Calculated properties

amorphous InGaZnO4 with a low mass density of 5.24 g cm⁻³, Zn atom (bonded to 4 O; 3.59 Å from the defect) at an O vacancy holding one H (charge +1; as H on metal; the missing O was bonded to 1 In, 1 Ga and 1 Zn; nearest metals In at 2.1 Å, Zn at 2.4 Å, Ga at 3.3 Å, In at 3.5 Å and Zn at 3.7 Å) by LAK on r²SCAN geometries (remark: such values missed their lab check; a learned potential made the glass; includes a lasting rearrangement of the glass) → ⁶⁷Zn NMR quadrupolar coupling parameter C_Q -31.3 MHz
non-crystalline In–Ga–Zn oxide with [In]:[Ga]:[Zn] = 1:1:4, Zn atom (bonded to 4 O; 3.97 Å from the defect) at an O vacancy holding one H (charge -1; as H on metal; the missing O was bonded to 1 In, 1 Ga and 2 Zn; nearest metals Zn at 1.6 Å, In at 1.6 Å, Zn at 2.1 Å, Zn at 2.4 Å and Ga at 2.9 Å) by HSE06 on r²SCAN geometries (remark: such values missed their lab check; a learned potential made the glass; it may ionize in a larger cell; metals trap two of the electrons, and in HSE06 such forms are almost never as stable as charge +1; the sign means little, as η is near 1) → ⁶⁷Zn NMR quadrupolar coupling parameter C_Q -31.9 MHz
a-GaZnO (Ga:Zn = 1:2), Zn atom (bonded to 4 O at 1.93 to 2.01 Å), non-defective cell, melt-quench realization 1 by LAK on r²SCAN geometries (remark: such values missed their lab check; a learned potential made the glass) → ⁶⁷Zn NMR quadrupolar coupling parameter C_Q 25.3 MHz
amorphous Ga-Zn oxide (Ga:Zn = 1:1), Zn atom (bonded to 4 O; 3.65 Å from the defect) at an O vacancy holding one H (charge -1; as H on metal; the missing O was bonded to 2 Ga and 2 Zn; nearest metals Ga at 1.5 Å, Ga at 1.6 Å, Zn at 1.9 Å, Zn at 2.4 Å and Zn at 2.9 Å) by HSE06 on r²SCAN geometries (remark: such values missed their lab check; a learned potential made the glass; metals trap two of the electrons, and in HSE06 such forms are almost never as stable as charge +1) → ⁶⁷Zn NMR quadrupolar coupling parameter C_Q -22.9 MHz
non-crystalline In–Ga–Zn oxide with [In]:[Ga]:[Zn] = 1:3:2, Zn atom (bonded to 4 O; to 5 O without the defect; 2.31 Å from the defect) at an O vacancy holding two H (charge +2; as one H on metal and a hydroxyl; the missing O was bonded to 1 In, 1 Ga and 2 Zn; nearest metals Ga at 1.7 Å, Zn at 2.1 Å, Zn at 2.3 Å, In at 2.8 Å and Ga at 3.5 Å) by LAK on r²SCAN geometries (remark: such values missed their lab check; a learned potential made the glass) → ⁶⁷Zn NMR quadrupolar coupling parameter C_Q 27.2 MHz
non-crystalline In–Ga–Zn oxide with [In]:[Ga]:[Zn] = 5:1:6, Zn atom (bonded to 5 O; to 4 O without the defect; 2.76 Å from the defect) at interstitial H (charge -1; as a hydroxyl; nearest metals Zn at 2.3 Å, Zn at 2.4 Å, Zn at 2.8 Å, Zn at 2.8 Å and In at 2.8 Å) by HSE06 on r²SCAN geometries (remark: such values missed their lab check; a learned potential made the glass; it may ionize in a larger cell; metals trap two of the electrons, and in HSE06 such forms are almost never as stable as charge +1; includes a lasting rearrangement of the glass) → ⁶⁷Zn NMR quadrupolar coupling parameter C_Q 9.5 MHz
non-crystalline In–Ga–Zn oxide with [In]:[Ga]:[Zn] = 1:1:2, Zn atom (bonded to 5 O at 1.98 to 2.29 Å), non-defective cell, melt-quench realization 1 by r²SCAN with semicore states (remark: such values missed their lab check; a learned potential made the glass; the sign means little, as η is near 1) → ⁶⁷Zn NMR quadrupolar coupling parameter C_Q -19.1 MHz
a-InZnO (In:Zn = 1:3), Zn atom (bonded to 4 O; 2.54 Å from the defect) at an O vacancy holding two H (charge +2; as one H on metal and a hydroxyl; the missing O was bonded to 2 In and 2 Zn; nearest metals Zn at 1.8 Å, Zn at 2.3 Å, In at 2.5 Å, In at 2.6 Å and Zn at 2.8 Å) by r²SCAN (remark: such values missed their lab check; a learned potential made the glass) → ⁶⁷Zn NMR quadrupolar coupling parameter C_Q 23.5 MHz, η_Q 0.35
non-crystalline In–Ga–Zn oxide with [In]:[Ga]:[Zn] = 2:1:2, Zn atom (bonded to 4 O at 1.92 to 2.03 Å), non-defective cell, melt-quench realization 1 by LAK on r²SCAN geometries (remark: such values missed their lab check; a learned potential made the glass) → ⁶⁷Zn NMR quadrupolar coupling parameter C_Q -19.9 MHz
non-crystalline In–Ga–Zn oxide with [In]:[Ga]:[Zn] = 2:3:1, Zn atom (neighbours O at 1.93, 2.12 and 2.18 Å; H at 1.56 Å; nearest metal Ga at 3.01 Å; 1.56 Å from the defect) at interstitial H (charge -1; as H on metal; nearest metals Zn at 1.6 Å, Ga at 2.6 Å, Ga at 2.7 Å, Ga at 3.1 Å and Ga at 3.1 Å) by LAK on r²SCAN geometries (remark: such values missed their lab check; a learned potential made the glass; usually not the lowest form at this charge) → ⁶⁷Zn NMR quadrupolar coupling parameter C_Q -41.7 MHz, η_Q 0.43
non-crystalline In–Ga–Zn oxide with [In]:[Ga]:[Zn] = 5:1:3, Zn atom (bonded to 4 O; 3.88 Å from the defect) at an O vacancy (charge +2; the missing O was bonded to 3 In and 1 Ga; nearest metals In at 2.3 Å, In at 2.3 Å, Ga at 2.5 Å, In at 2.6 Å and In at 3.4 Å) by HSE06 on r²SCAN geometries (remark: such values missed their lab check; a learned potential made the glass; the sign means little, as η is near 1) → ⁶⁷Zn NMR quadrupolar coupling parameter C_Q -12.7 MHz
non-crystalline In–Ga–Zn oxide with [In]:[Ga]:[Zn] = 3:1:2, Zn atom (bonded to 5 O at 2.00 to 2.19 Å), non-defective cell, melt-quench realization 4 by r²SCAN with semicore states (remark: such values missed their lab check; a learned potential made the glass) → ⁶⁷Zn NMR quadrupolar coupling parameter C_Q 13.6 MHz
non-crystalline In–Ga–Zn oxide with [In]:[Ga]:[Zn] = 1:3:6, Zn atom (bonded to 4 O; 2.94 Å from the defect) at an O vacancy holding two H (charge +2; as one H on metal and a hydroxyl; the missing O was bonded to 1 Ga and 3 Zn; nearest metals Ga at 1.8 Å, Zn at 2.1 Å, Zn at 2.3 Å, Zn at 2.8 Å and Zn at 3.3 Å) by HSE06 on r²SCAN geometries (remark: such values missed their lab check; a learned potential made the glass; the structure isn't a minimum in HSE06) → ⁶⁷Zn NMR quadrupolar coupling parameter C_Q -35.2 MHz
a-InZnO (In:Zn = 2:1), Zn atom (bonded to 4 O at 1.93 to 1.98 Å), non-defective cell, melt-quench realization 2 by r²SCAN with semicore states (remark: such values missed their lab check; a learned potential made the glass) → ⁶⁷Zn NMR quadrupolar coupling parameter C_Q 13.3 MHz
non-crystalline In–Ga–Zn oxide with [In]:[Ga]:[Zn] = 1:2:1, Zn atom (bonded to 4 O at 1.90 to 2.08 Å), non-defective cell, melt-quench realization 1 by r²SCAN (remark: such values missed their lab check; a learned potential made the glass) → ⁶⁷Zn NMR quadrupolar coupling parameter C_Q -21.7 MHz, η_Q 0.43
a-InZnO (In:Zn = 1:2), Zn atom (bonded to 4 O at 1.94 to 2.07 Å), non-defective cell, melt-quench realization 2 by r²SCAN (remark: such values missed their lab check; a learned potential made the glass) → ⁶⁷Zn NMR quadrupolar coupling parameter C_Q -19.3 MHz, η_Q 0.84
a-GaZnO (Ga:Zn = 1:5), Zn atom (bonded to 4 O; 2.80 Å from the defect) at interstitial H (charge +1; as a hydroxyl; nearest metals Zn at 2.4 Å, Zn at 2.6 Å, Zn at 2.6 Å, Zn at 2.6 Å and Zn at 2.7 Å) by LAK on r²SCAN geometries (remark: such values missed their lab check; a learned potential made the glass; the sign means little, as η is near 1) → ⁶⁷Zn NMR quadrupolar coupling parameter C_Q 17.8 MHz
amorphous In-Ga-Zn oxide (In:Ga:Zn = 2:1:3), Zn atom (bonded to 5 O at 2.00 to 2.16 Å), defect-free, quenched sample 2 by HSE06 on r²SCAN geometries (remark: such values missed their lab check; a learned potential made the glass) → ⁶⁷Zn NMR quadrupolar coupling parameter C_Q 18.8 MHz
non-crystalline In–Ga–Zn oxide with [In]:[Ga]:[Zn] = 2:1:1, Zn atom (bonded to 4 O and 1 H; to 5 O without the defect; 1.86 Å from the defect) at an O vacancy holding one H (charge +1; as H on metal; the missing O was bonded to 2 Ga and 1 Zn; nearest metals Ga at 1.8 Å, Zn at 1.9 Å, Ga at 2.6 Å, Ga at 2.7 Å and Ga at 3.7 Å) by LAK on r²SCAN geometries (remark: such values missed their lab check; a learned potential made the glass) → ⁶⁷Zn NMR quadrupolar coupling parameter C_Q -37.9 MHz
a-InZnO (In:Zn = 1:5), Zn atom (neighbours O at 1.94, 1.94 and 1.95 Å; H at 1.64 Å; nearest metal Zn at 2.97 Å; 1.64 Å from the defect) at interstitial H (charge -1; as H on metal; nearest metals Zn at 1.6 Å, Zn at 1.7 Å, Zn at 2.4 Å, Zn at 2.6 Å and Zn at 3.1 Å) by HSE06 on r²SCAN geometries (remark: such values missed their lab check; a learned potential made the glass; usually not the lowest form at this charge) → ⁶⁷Zn NMR quadrupolar coupling parameter C_Q -8.2 MHz, η_Q 0.35
non-crystalline In–Ga–Zn oxide with [In]:[Ga]:[Zn] = 2:2:1, Zn atom (bonded to 4 O at 1.91 to 2.02 Å), non-defective cell, melt-quench realization 8 by LAK on r²SCAN geometries (remark: such values missed their lab check; a learned potential made the glass) → ⁶⁷Zn NMR quadrupolar coupling parameter C_Q 17.8 MHz
a-InZnO (In:Zn = 1:1), Zn atom (neighbours O at 1.97, 1.99, 2.17 and 2.24 Å; H at 1.68 Å; nearest metal Zn at 2.83 Å; 1.68 Å from the defect) at interstitial H (charge -1; as H on metal; nearest metals Zn at 1.7 Å, In at 1.8 Å, Zn at 2.7 Å, Zn at 2.8 Å and Zn at 2.8 Å) by HSE06 on r²SCAN geometries (remark: such values missed their lab check; a learned potential made the glass; usually not the lowest form at this charge) → ⁶⁷Zn NMR quadrupolar coupling parameter C_Q -21.8 MHz, η_Q 0.72